DFT results

Q: What does PBE give for Cs₂EuMg₂Te₄ (space group Ima2)?
A: The theoretical lowest direct bandgap is 0.52 eV.